First-principles data

Within r²SCAN, Pt5SnSi (space group P4/mmm) is found to have a density of 16.72 g/cm³, a cohesive energy of 5.76 eV/atom and a states at Fermi level of 0.138 per eV per atom.
Within r2SCAN+U, FeTa2VO8 (space group Imm2, #44) is found to have a density of 7.42 g/cm³ and an energy above competing phases of 9 meV/atom.